DFT results

tetragonal yttrium dicarbide [I4/mmm] | RPBE (remark: not checked against measurements) | G/A (ballistic) across (001): 0.813 ×10¹⁵ S/m² | G/A (ballistic) across (100): 0.651 ×10¹⁵ S/m² | G/A (ballistic) across (110): 0.601 ×10¹⁵ S/m² | G/A (ballistic) across (101): 0.702 ×10¹⁵ S/m² | G/A (ballistic) across (111): 0.642 ×10¹⁵ S/m² | orientation-averaged ballistic conductance per unit area: 0.698 ×10¹⁵ S/m²
CaNiIn4 [Cmcm], r2SCAN structure, axes a < c < b | HSE06 | G/A (ballistic) across (111): 0.527 ×10¹⁵ S/m²
tungsten aluminum boride MAB phase | PBEsol (remark: not checked against measurements) | G/A (ballistic) across (001): 0.330 ×10¹⁵ S/m² | G/A (ballistic) across (100): 0.458 ×10¹⁵ S/m² | G/A (ballistic) across (010): 0.203 ×10¹⁵ S/m² | G/A (ballistic) across (110): 0.449 ×10¹⁵ S/m² | G/A (ballistic) across (101): 0.397 ×10¹⁵ S/m² | G/A (ballistic) across (011): 0.325 ×10¹⁵ S/m²
CaAuAl [Pnma], r2SCAN structure, axes b < a < c | r2SCAN | G/A (ballistic) across (001): 0.358 ×10¹⁵ S/m² | G/A (ballistic) across (100): 0.310 ×10¹⁵ S/m² | G/A (ballistic) across (010): 0.406 ×10¹⁵ S/m² | G/A (ballistic) across (110): 0.390 ×10¹⁵ S/m² | G/A (ballistic) across (101): 0.348 ×10¹⁵ S/m² | G/A (ballistic) across (011): 0.414 ×10¹⁵ S/m²
C49 TiSi2 [Cmcm], r2SCAN structure, axes a < c < b | LAK | G/A (ballistic) across (111): 0.379 ×10¹⁵ S/m²
B2 AuZn | PBEsol (remark: not checked against measurements; the lattice has imaginary phonons at 295 K in one or more functionals) | G/A (ballistic) across (001): 0.928 ×10¹⁵ S/m² | G/A (ballistic) across (110): 0.906 ×10¹⁵ S/m² | G/A (ballistic) across (111): 0.941 ×10¹⁵ S/m² | orientation-averaged ballistic conductance per unit area: 0.920 ×10¹⁵ S/m²
As2 Cu4 Sr1 [R-3m], at the r2SCAN equilibrium geometry | r2SCAN with spin–orbit coupling | G/A (ballistic) across (0001): 0.197 ×10¹⁵ S/m² | G/A (ballistic) across (10-10): 0.246 ×10¹⁵ S/m² | G/A (ballistic) across (11-20): 0.240 ×10¹⁵ S/m² | G/A (ballistic) across (10-11): 0.250 ×10¹⁵ S/m²
Ni3Sn-type Mg3Cd, at the r2SCAN equilibrium geometry | HSE06 | G/A (ballistic) across (0001): 0.476 ×10¹⁵ S/m² | G/A (ballistic) across (10-10): 0.512 ×10¹⁵ S/m² | G/A (ballistic) across (11-20): 0.527 ×10¹⁵ S/m² | G/A (ballistic) across (10-11): 0.522 ×10¹⁵ S/m²
A15 Nb3Os [Pm-3n], r2SCAN structure | r2SCAN with spin–orbit coupling | G/A (ballistic) across (001): 0.620 ×10¹⁵ S/m² | G/A (ballistic) across (110): 0.675 ×10¹⁵ S/m² | G/A (ballistic) across (111): 0.710 ×10¹⁵ S/m²
B2 Ca1 Ir2 [Fddd], structure optimized with r2SCAN, axes chosen so that c > b > a | r2SCAN with spin–orbit coupling | G/A (ballistic) across (001): 0.114 ×10¹⁵ S/m² | G/A (ballistic) across (100): 0.148 ×10¹⁵ S/m² | G/A (ballistic) across (010): 0.232 ×10¹⁵ S/m² | G/A (ballistic) across (110): 0.179 ×10¹⁵ S/m² | G/A (ballistic) across (101): 0.158 ×10¹⁵ S/m² | G/A (ballistic) across (011): 0.199 ×10¹⁵ S/m²
NbAu2 [P6/mmm] | TASK (remark: not checked against measurements; the lattice has imaginary phonons at 295 K in one or more functionals) | G/A (ballistic) across (0001): 0.600 ×10¹⁵ S/m² | G/A (ballistic) across (10-10): 0.250 ×10¹⁵ S/m² | G/A (ballistic) across (11-20): 0.255 ×10¹⁵ S/m² | G/A (ballistic) across (10-11): 0.542 ×10¹⁵ S/m² | orientation-averaged ballistic conductance per unit area: 0.420 ×10¹⁵ S/m²
B1 Cl6 Sc4 [Pbam], r2SCAN-relaxed structure, c < a < b | HSE06 | G/A (ballistic) across (111): 0.207 ×10¹⁵ S/m²
Rh2Si [Pnma] | r2SCAN with spin–orbit coupling (remark: not checked against measurements) | G/A (ballistic) across (001): 0.543 ×10¹⁵ S/m² | G/A (ballistic) across (100): 0.475 ×10¹⁵ S/m² | G/A (ballistic) across (010): 0.465 ×10¹⁵ S/m² | G/A (ballistic) across (110): 0.470 ×10¹⁵ S/m² | G/A (ballistic) across (101): 0.509 ×10¹⁵ S/m² | G/A (ballistic) across (011): 0.501 ×10¹⁵ S/m²
P1 Rh1 Ta1 [Pnma], r2SCAN-relaxed structure, b < a < c | r2SCAN with spin–orbit coupling | G/A (ballistic) across (111): 0.444 ×10¹⁵ S/m²
In4 Rb1 [I4/mmm], at the r2SCAN equilibrium geometry | r2SCAN with spin–orbit coupling | G/A (ballistic) across (001): 0.175 ×10¹⁵ S/m² | G/A (ballistic) across (100): 0.394 ×10¹⁵ S/m² | G/A (ballistic) across (110): 0.367 ×10¹⁵ S/m² | G/A (ballistic) across (101): 0.374 ×10¹⁵ S/m² | G/A (ballistic) across (111): 0.357 ×10¹⁵ S/m²
CsCl-type LuPd [Pm-3m] | LAK (remark: not checked against measurements) | G/A (ballistic) across (001): 0.795 ×10¹⁵ S/m² | G/A (ballistic) across (110): 0.901 ×10¹⁵ S/m² | G/A (ballistic) across (111): 0.945 ×10¹⁵ S/m² | orientation-averaged ballistic conductance per unit area: 0.894 ×10¹⁵ S/m²
Cu2 Ga1 Sr1 [R-3m], at the r2SCAN equilibrium geometry | HSE06 | G/A (ballistic) across (0001): 0.254 ×10¹⁵ S/m² | G/A (ballistic) across (10-10): 0.754 ×10¹⁵ S/m² | G/A (ballistic) across (11-20): 0.739 ×10¹⁵ S/m² | G/A (ballistic) across (10-11): 0.733 ×10¹⁵ S/m²
MgNi2Sn [Fm-3m], r2SCAN structure | HSE06 | G/A (ballistic) across (001): 0.906 ×10¹⁵ S/m² | G/A (ballistic) across (110): 0.910 ×10¹⁵ S/m² | G/A (ballistic) across (111): 0.935 ×10¹⁵ S/m²
Ag1 Zr2 [I4/mmm], at the r2SCAN equilibrium geometry | HSE06 | G/A (ballistic) across (001): 0.366 ×10¹⁵ S/m² | G/A (ballistic) across (100): 0.389 ×10¹⁵ S/m² | G/A (ballistic) across (110): 0.371 ×10¹⁵ S/m² | G/A (ballistic) across (101): 0.384 ×10¹⁵ S/m² | G/A (ballistic) across (111): 0.374 ×10¹⁵ S/m²
Ca3 Hg2 [P4/mbm], at the r2SCAN equilibrium geometry | r2SCAN with spin–orbit coupling | G/A (ballistic) across (001): 0.349 ×10¹⁵ S/m² | G/A (ballistic) across (100): 0.310 ×10¹⁵ S/m² | G/A (ballistic) across (110): 0.319 ×10¹⁵ S/m² | G/A (ballistic) across (101): 0.370 ×10¹⁵ S/m² | G/A (ballistic) across (111): 0.375 ×10¹⁵ S/m²
B33 HfNi, r²SCAN geometry, a < c < b setting | HSE06 | G/A (ballistic) across (001): 0.409 ×10¹⁵ S/m² | G/A (ballistic) across (100): 0.555 ×10¹⁵ S/m² | G/A (ballistic) across (010): 0.483 ×10¹⁵ S/m² | G/A (ballistic) across (110): 0.546 ×10¹⁵ S/m² | G/A (ballistic) across (101): 0.536 ×10¹⁵ S/m² | G/A (ballistic) across (011): 0.431 ×10¹⁵ S/m²
NbRh3 [Pm-3m], r2SCAN structure | r2SCAN with spin–orbit coupling | G/A (ballistic) across (001): 0.804 ×10¹⁵ S/m² | G/A (ballistic) across (110): 0.773 ×10¹⁵ S/m² | G/A (ballistic) across (111): 0.783 ×10¹⁵ S/m²
Cu2 Li1 Sn1 [P6_3/mmc], at the r2SCAN equilibrium geometry | PBEsol | G/A (ballistic) across (0001): 0.588 ×10¹⁵ S/m² | G/A (ballistic) across (10-10): 0.544 ×10¹⁵ S/m² | G/A (ballistic) across (11-20): 0.544 ×10¹⁵ S/m² | G/A (ballistic) across (10-11): 0.561 ×10¹⁵ S/m²
anti-rutile dititanium nitride, at the r2SCAN equilibrium geometry | HSE06 | G/A (ballistic) across (001): 0.823 ×10¹⁵ S/m² | G/A (ballistic) across (100): 0.417 ×10¹⁵ S/m² | G/A (ballistic) across (110): 0.413 ×10¹⁵ S/m² | G/A (ballistic) across (101): 0.744 ×10¹⁵ S/m² | G/A (ballistic) across (111): 0.694 ×10¹⁵ S/m²